Calculated properties

r2SCAN predicts that barium aluminosilicate (P-3m1) has a theoretical minimum direct energy gap of 4.90 eV.
r2SCAN gives W2Ru5ZnB2 (P4/mbm) a worst-axis resistivity scaling figure of merit ρ0 × λ of 53.6 ×10⁻¹⁶ Ω m².